{"compound": "Pb2HfZrO6", "space_group": "P4/mmm, no. 123", "method": "DFT (LDA)", "remark": "doubtful", "directionally averaged hole effective mass (harmonic mean) [m_0]": 1.615}